Computed values

| Crystal | Method | Energy from the start [eV] |
|---|---|---|
| Si: silicon with 1 N and 2 S added, and 4 Si removed, in charge state +1, structure 9a4895 | r²SCAN | -1.82 |